First-principles data

r²SCAN predicts that Fe solute in Ni3Si (#221) (element-rich limits at μi = μi(pure element) or where a vacancy formation energy reaches zero, other compounds neglected) (remark: this method missed its lab check; this route is in doubt) has a Q (V_Ni mechanism, equilibrium, Ni-rich, from the most stable site) of 3.29 eV and a Si-rich equilibrium activation enthalpy of diffusion via V_Ni, with its most stable site as the zero of energy of 2.07 eV.